Computed values

When a neutral Se-on-S antisite in Zn4SSe3 in I-42m (32-atom cell, from the pure elements) is calculated with HSE06 (remark: doubtful: it includes the strain energy of another functional's geometry), the formation energy is 0.20 eV.
When a neutral H interstitial in BaTiO$_{3}$ in C2/m, monoclinic (relative to the pure elements, supercell of 30 atoms) is calculated with MACE-MPA-0 (machine-learned potential), the formation energy is -0.18 eV.
When a neutral Mo vacancy (next to 6 Ge and 4 Si) in WMo$_{2}$Ge$_{3}$Si$_{3}$ in Cm, monoclinic (relative to the pure elements, supercell of 27 atoms) is calculated with HSE06 (remark: doubtful: it includes the strain energy of another functional's geometry), the formation energy is 3.32 eV.
When a neutral C vacancy in CsBC$_{4}$N$_{4}$ in C2/c, monoclinic (relative to the pure elements, supercell of 40 atoms) is calculated with optB88-vdW (remark: doubtful: it includes the strain energy of another functional's geometry), the formation energy is 2.34 eV.
We ran rev-vdW-DF2 on a neutral Zn vacancy in Mg4Zn3 in P6/mmm (42-atom cell, Zn-rich) (remark: doubtful: it includes the strain energy of another functional's geometry) and found that its formation energy is 0.42 eV.
When neutral antisite La on the Al sublattice in La$_{2}$Cu$_{3}$Al in P6$_{3}$/mmc, hexagonal (relative to the pure elements, supercell of 36 atoms) is calculated with MACE-MPA-0 (machine-learned potential), the formation energy is 2.29 eV.
We ran r2SCAN+D3(BJ)-ATM on a neutral H interstitial in InGaF6 in P-31c (48-atom cell, from the pure elements) (remark: doubtful: it includes the strain energy of another functional's geometry) and found that its formation energy is 2.03 eV.
We ran r2SCAN on a neutral Zn vacancy (site 5 of 5) in La$_{2}$Zn$_{7}$Ga in P$\bar{4}$m2, tetragonal (relative to the pure elements, supercell of 30 atoms) and found that its formation energy is 1.39 eV.
When a neutral Sn-on-Ge antisite (site 1 of 2) in Y8Ge5Sn in I-4 (28-atom cell, from the pure elements) is calculated with LDA (remark: doubtful: it includes the strain energy of another functional's geometry), the formation energy is 0.13 eV.
We ran WC on a neutral Zr vacancy in C15 ZrCo2 in Fd-3m (24-atom cell, Co-rich) (remark: doubtful: it includes the strain energy of another functional's geometry) and found that its formation energy is 1.02 eV.
When a neutral Pd-on-Ga antisite in Mg3Y3PdGa2 in P31m (27-atom cell, from the pure elements) is calculated with r2SCAN, the formation energy is 0.05 eV.
We ran HSE06 on a neutral Cu vacancy (5-fold site) in Sr$_{2}$AgCu$_{3}$Sb$_{4}$ in P$\bar{4}$m2, tetragonal (relative to the pure elements, supercell of 30 atoms) (remark: doubtful: it includes the strain energy of another functional's geometry) and found that its formation energy is 0.50 eV.
We ran r2SCAN on neutral antisite Co on the Cu sublattice (next to 8 Al, 5 Cu and 1 Ru) in Ru$_{2}$CoCu$_{2}$Al$_{5}$ in P4mm, tetragonal (relative to the pure elements, supercell of 40 atoms) and found that its formation energy is -0.22 eV.
When neutral interstitial Pt in Y$_{8}$Pt$_{3}$PSe$_{4}$ in R$\bar{3}$m, rhombohedral (relative to the pure elements, supercell of 32 atoms) is calculated with r2SCAN (remark: doubtful: it includes the strain energy of another functional's geometry), the formation energy is 1.09 eV.
When a neutral Rh-on-Mn antisite in MnRhAs in P63mc (36-atom cell, from the pure elements) is calculated with MACE-MPA-0 (machine-learned potential), the formation energy is -0.25 eV.
When a neutral P vacancy (4-fold site) in Ca$_{2}$ScPt$_{7}$P$_{3}$ in I$\bar{4}$m2, tetragonal (relative to the pure elements, supercell of 26 atoms) is calculated with HSE06 (remark: doubtful: it includes the strain energy of another functional's geometry), the formation energy is 3.35 eV.